First-principles data

At the r²SCAN level, the (101) surface of tetragonal hafnium nickel silicide Hf4NiSi (No. 124) (6.0 Å thick) shows a specific surface energy of 2.12 J/m2. According to MACE-MPA-0 (machine-learned potential), the (101) surface of tetragonal barium strontium bismuth oxide Ba2Sr4Bi3O2 (No. 139) (9.9 Å thick) has a specific surface energy of 0.52 J/m2. According to rev-vdW-DF2, the (0001) surface of hexagonal Pd-In compound Pd3In (No. 194) (6.8 Å thick) (remark: doubtful: it includes the strain energy of another functional's geometry) has a specific surface energy of 1.44 J/m2. According to LDA, the (100) surface of tetragonal Ca-Ru-Sn compound CaRuSn (No. 129) (9.0 Å thick) (remark: doubtful: it includes the strain energy of another functional's geometry) has a specific surface energy of 1.37 J/m2. At the MACE-MPA-0 (machine-learned potential) level, the (100) surface of orthorhombic Zr-Fe compound Zr3Fe (No. 63) (4.9 Å thick) shows a specific surface energy of 1.79 J/m2. According to HSE06, the (11-20) surface of hexagonal nickel cobalt germanide NiCo2Ge2 (No. 187) (7.7 Å thick) (remark: not the ground state; doubtful: it includes the strain energy of another functional's geometry) has a specific surface energy of 1.16 J/m2. At the PBEsol level, the (001) surface of orthorhombic palladium gallium germanide Pd8GaGe2 (No. 71) (5.8 Å thick) shows a specific surface energy of 1.58 J/m2. According to BEEF-vdW, the (100) surface of monoclinic Ni-Cu compound Ni3Cu4 (No. 12) (12.3 Å thick) (remark: doubtful: it includes the strain energy of another functional's geometry) has a specific surface energy of 1.68 J/m2. At the LDA level, the (110) surface of tetragonal Ir-Cu-Zn compound Ir2CuZn (No. 99) (5.7 Å thick) (remark: doubtful: it includes the strain energy of another functional's geometry) shows a specific surface energy of 3.18 J/m2. According to HISS, the (100) surface of monoclinic Y5CS5 (No. 12) (11.5 Å thick) (remark: doubtful: it includes the strain energy of another functional's geometry) has a specific surface energy of 1.41 J/m2. According to EAM (force field), the (10-10) surface of Mg5Cu (P-62m) (18.4 Å film) has a specific surface energy of 0.49 J/m2. According to LDA, the (110) surface of cubic gold nickel antimonide AuNiSb (No. 216) (8.5 Å thick) (remark: doubtful: it includes the strain energy of another functional's geometry) has a specific surface energy of 1.16 J/m2. According to r2SCAN+rVV10, the (10-11) surface of trigonal lead ruthenium oxide PbRu2O6 (No. 162) (13.4 Å thick) has a specific surface energy of 0.71 J/m2. At the MACE-MPA-0 (machine-learned potential) level, the (100) surface of tetragonal AgCuTeO (No. 129) (3.8 Å thick) shows a specific surface energy of 0.28 J/m2. According to PET-OMat-S (machine-learned potential), the (10-10) surface of hexagonal Ba-Cu-Al compound BaCu2Al (No. 194) (11.1 Å thick) has a specific surface energy of 0.92 J/m2. At the vdW-DF2 level, the (001) surface of MnP-type nickel monosilicide (13.8 Å thick) shows a specific surface energy of 1.36 J/m2.